{"formula": "NaMnBr3", "sg": "R-3, rhombohedral", "xc": "r2SCAN+U+rVV10", "mean net atomic charge of Na from Bader analysis [e]": 0.87, "mean net atomic charge of Mn from Bader analysis [e]": 1.37, "mean net atomic charge of Br from Bader analysis [e]": -0.75}
{"formula": "CaYIrGa", "sg": "Amm2, orthorhombic", "xc": "r²SCAN", "mean net atomic charge of Ca from Bader analysis [e]": 1.33, "mean net atomic charge of Y from Bader analysis [e]": 1.61, "mean net atomic charge of Ir from Bader analysis [e]": -2.15, "mean net atomic charge of Ga from Bader analysis [e]": -0.79}
{"formula": "NaPdAlF6", "sg": "P-31c, trigonal", "xc": "r²SCAN", "mean net atomic charge of Na from Bader analysis [e]": 0.92, "mean net atomic charge of Pd from Bader analysis [e]": 1.32, "mean net atomic charge of Al from Bader analysis [e]": 2.63, "mean net atomic charge of F from Bader analysis [e]": -0.81}
{"formula": "PtCu2Au", "sg": "Fm-3m", "xc": "r²SCAN", "mean net atomic charge of Pt from Bader analysis [e]": -0.48, "mean net atomic charge of Cu from Bader analysis [e]": 0.39, "mean net atomic charge of Au from Bader analysis [e]": -0.30}
{"formula": "Ag2Hg7P8Br6", "sg": "C2/m", "xc": "r²SCAN", "mean net atomic charge of Ag from Bader analysis [e]": 0.47, "mean net atomic charge of Hg from Bader analysis [e]": 0.40, "mean net atomic charge of P from Bader analysis [e]": -0.03, "mean net atomic charge of Br from Bader analysis [e]": -0.58}
{"formula": "Zr3NiAl3Si2", "sg": "P-62m", "xc": "r²SCAN", "mean net atomic charge of Zr from Bader analysis [e]": 1.37, "mean net atomic charge of Ni from Bader analysis [e]": -3.02, "mean net atomic charge of Al from Bader analysis [e]": 1.25, "mean net atomic charge of Si from Bader analysis [e]": -2.42}
{"formula": "K6Te2Se", "sg": "Immm, orthorhombic", "xc": "r2SCAN+rVV10", "mean net atomic charge of K from Bader analysis [e]": 0.77, "mean net atomic charge of Te from Bader analysis [e]": -1.54, "mean net atomic charge of Se from Bader analysis [e]": -1.56}
{"formula": "Rh3InSnSe2", "sg": "R-3m, rhombohedral", "xc": "r²SCAN", "mean net atomic charge of Rh from Bader analysis [e]": -0.27, "mean net atomic charge of In from Bader analysis [e]": 0.82, "mean net atomic charge of Sn from Bader analysis [e]": 0.77, "mean net atomic charge of Se from Bader analysis [e]": -0.39}
{"formula": "Rb2Ni2PtSe4", "sg": "Fmmm, orthorhombic", "xc": "r2SCAN+rVV10", "mean net atomic charge of Rb from Bader analysis [e]": 0.80, "mean net atomic charge of Ni from Bader analysis [e]": 0.35, "mean net atomic charge of Pt from Bader analysis [e]": -0.17, "mean net atomic charge of Se from Bader analysis [e]": -0.53}
{"formula": "LaNiO3", "sg": "Pnma", "xc": "r2SCAN+U", "mean net atomic charge of La from Bader analysis [e]": 2.17, "mean net atomic charge of Ni from Bader analysis [e]": 1.44, "mean net atomic charge of O from Bader analysis [e]": -1.20}
{"formula": "C13H14N2O2S", "sg": "P2_1, monoclinic", "xc": "r2SCAN+rVV10", "mean net atomic charge of C from Bader analysis [e]": 0.05, "mean net atomic charge of H from Bader analysis [e]": 0.08, "mean net atomic charge of O from Bader analysis [e]": -1.38, "mean net atomic charge of N from Bader analysis [e]": -0.85, "mean net atomic charge of S from Bader analysis [e]": 2.60}
{"formula": "Ba6Ga2Bi", "sg": "Immm, orthorhombic", "xc": "r²SCAN", "mean net atomic charge of Ba from Bader analysis [e]": 0.91, "mean net atomic charge of Ga from Bader analysis [e]": -1.62, "mean net atomic charge of Bi from Bader analysis [e]": -1.96}
{"formula": "Ca2CoNi3Ge4", "sg": "P-4m2, tetragonal", "xc": "r²SCAN", "mean net atomic charge of Ca from Bader analysis [e]": 1.40, "mean net atomic charge of Co from Bader analysis [e]": -0.15, "mean net atomic charge of Ni from Bader analysis [e]": -0.46, "mean net atomic charge of Ge from Bader analysis [e]": -0.32}
{"formula": "Zr4RhPt", "sg": "I422, tetragonal", "xc": "r²SCAN", "mean net atomic charge of Zr from Bader analysis [e]": 0.97, "mean net atomic charge of Rh from Bader analysis [e]": -1.73, "mean net atomic charge of Pt from Bader analysis [e]": -2.16}
{"formula": "Y2FeNiAl4", "sg": "Amm2, orthorhombic", "xc": "r²SCAN", "mean net atomic charge of Y from Bader analysis [e]": 1.58, "mean net atomic charge of Fe from Bader analysis [e]": -2.70, "mean net atomic charge of Ni from Bader analysis [e]": -3.03, "mean net atomic charge of Al from Bader analysis [e]": 0.64}
{"formula": "NaCu2CmF8", "sg": "I422, tetragonal", "xc": "r2SCAN+U", "mean net atomic charge of Na from Bader analysis [e]": 0.92, "mean net atomic charge of Cu from Bader analysis [e]": 1.41, "mean net Bader charge per curium atom [e]": 2.36, "mean net atomic charge of F from Bader analysis [e]": -0.76}
{"formula": "KIBrF", "sg": "R3m, rhombohedral", "xc": "r2SCAN+rVV10", "mean net atomic charge of K from Bader analysis [e]": 0.88, "mean net atomic charge of I from Bader analysis [e]": 0.33, "mean net atomic charge of Br from Bader analysis [e]": -0.45, "mean net atomic charge of F from Bader analysis [e]": -0.76}
{"formula": "RhAl5", "sg": "I4/mcm, tetragonal", "xc": "r²SCAN", "mean net atomic charge of Rh from Bader analysis [e]": -5.01, "mean net atomic charge of Al from Bader analysis [e]": 1.00}
{"formula": "BaMg3Si2", "sg": "C2/m, monoclinic", "xc": "r²SCAN", "mean net atomic charge of Ba from Bader analysis [e]": 1.20, "mean net atomic charge of Mg from Bader analysis [e]": 1.44, "mean net atomic charge of Si from Bader analysis [e]": -2.75}
{"formula": "V2Mo6Cr", "sg": "P-3m1, trigonal", "xc": "r²SCAN", "mean net atomic charge of V from Bader analysis [e]": 0.62, "mean net atomic charge of Mo from Bader analysis [e]": -0.25, "mean net atomic charge of Cr from Bader analysis [e]": 0.23}
{"formula": "BaSeO3", "sg": "Pnma", "xc": "r²SCAN", "mean net atomic charge of Ba from Bader analysis [e]": 1.67, "mean net atomic charge of Se from Bader analysis [e]": 1.98, "mean net atomic charge of O from Bader analysis [e]": -1.22}
{"formula": "V6WRh", "sg": "Cmmm, orthorhombic", "xc": "r²SCAN", "mean net atomic charge of V from Bader analysis [e]": 0.48, "mean net atomic charge of W from Bader analysis [e]": -1.13, "mean net atomic charge of Rh from Bader analysis [e]": -1.73}
{"formula": "Na3AuS2", "sg": "R-3c, rhombohedral", "xc": "r²SCAN", "mean net atomic charge of Na from Bader analysis [e]": 0.85, "mean net atomic charge of Au from Bader analysis [e]": -0.22, "mean net atomic charge of S from Bader analysis [e]": -1.16}
{"formula": "TiPtGa2", "sg": "P4/mmm, tetragonal", "xc": "r²SCAN", "mean net atomic charge of Ti from Bader analysis [e]": 1.38, "mean net atomic charge of Pt from Bader analysis [e]": -1.44, "mean net atomic charge of Ga from Bader analysis [e]": 0.03}
{"formula": "ordered RhIn0.75Ga0.25", "sg": "P4/mmm, tetragonal", "xc": "r²SCAN", "mean net atomic charge of Rh from Bader analysis [e]": -0.68, "mean net atomic charge of In from Bader analysis [e]": 0.68, "mean net atomic charge of Ga from Bader analysis [e]": 0.65}
{"formula": "Ba2AgAu3", "sg": "Fmmm", "xc": "r²SCAN", "mean net atomic charge of Ba from Bader analysis [e]": 1.35, "mean net atomic charge of Ag from Bader analysis [e]": -0.37, "mean net atomic charge of Au from Bader analysis [e]": -0.78}
{"formula": "La5Sb4S", "sg": "Immm, orthorhombic", "xc": "r2SCAN+rVV10", "mean net atomic charge of La from Bader analysis [e]": 1.60, "mean net atomic charge of Sb from Bader analysis [e]": -1.63, "mean net atomic charge of S from Bader analysis [e]": -1.47}
{"formula": "C22H24Cl2Cu2F2N4O12", "sg": "P-1", "xc": "r2SCAN+rVV10", "mean net atomic charge of F from Bader analysis [e]": -0.70}
{"formula": "Cs3HgCd2Br9", "sg": "P-3m1", "xc": "r2SCAN+rVV10", "mean net atomic charge of Cs from Bader analysis [e]": 0.87, "mean net atomic charge of Hg from Bader analysis [e]": 0.80, "mean net atomic charge of Cd from Bader analysis [e]": 1.10, "mean net atomic charge of Br from Bader analysis [e]": -0.62}
{"formula": "YPd5Si", "sg": "P4/mmm, tetragonal", "xc": "r²SCAN", "mean net atomic charge of Y from Bader analysis [e]": 1.73, "mean net atomic charge of Pd from Bader analysis [e]": -0.53, "mean net atomic charge of Si from Bader analysis [e]": 0.93}
{"formula": "FeVF6", "sg": "R-3", "xc": "r2SCAN+U", "mean net atomic charge of Fe from Bader analysis [e]": 2.16, "mean net atomic charge of V from Bader analysis [e]": 2.19, "mean net atomic charge of F from Bader analysis [e]": -0.72}
{"formula": "KNb4O5F", "sg": "P4/mmm, tetragonal", "xc": "r²SCAN", "mean net atomic charge of K from Bader analysis [e]": 0.88, "mean net atomic charge of Nb from Bader analysis [e]": 1.59, "mean net atomic charge of O from Bader analysis [e]": -1.29, "mean net atomic charge of F from Bader analysis [e]": -0.81}